First-principles data

r2SCAN meta-GGA gives Al on Si's site next to Si on C's site in 4H-SiC (P63mc) (4H polytype, charge +1, on the Si site with 4 C at 1.88 to 1.89 Å and the C site with 4 Si at 1.89 Å) (remark: such values missed their lab check) an average initial-state C 1s core-level shift (CLS, binding-energy scale) from pristine bulk for 2 atoms in the shell 2.2 Å from the defect center, lower in value of the shell's 2 environments of 0.33 eV, an initial-state C 1s core-level binding energy shift relative to the pristine crystal for an atom 2.2 Å from the defect center (higher value of 2 inequivalent site types at that distance) of 0.40 eV, an average initial-state C 1s core-level shift (CLS, binding-energy scale) from pristine bulk for 4 atoms in the shell 3.5 Å from the defect center, lower in value of the shell's 2 environments of 0.27 eV, an initial-state C 1s core-level binding energy shift relative to the pristine crystal for an atom 3.5 Å from the defect center (higher value of 2 inequivalent site types at that distance) of 1.14 eV, an initial-state chemical shift of the carbon 1s binding energy for one atom 4.3 Å from the centre of the defect, referenced to the perfect lattice of 0.58 eV and a mean initial-state C 1s binding energy shift of 2 atoms at 4.4 Å from the defect centre, relative to the pristine crystal of 0.56 eV.

r2SCAN meta-GGA predicts that Sc on C's site in C (Fd-3m) (charge -1) (remark: such values missed their lab check; one k-point can split like atoms by about 0.3 eV) has a mean initial-state C 1s binding energy shift of 4 atoms at 1.9 Å from the defect centre, relative to the pristine crystal of -3.48 eV and a mean initial-state C 1s binding energy shift of 12 atoms at 2.6 Å from the defect centre, relative to the pristine crystal of -0.75 eV.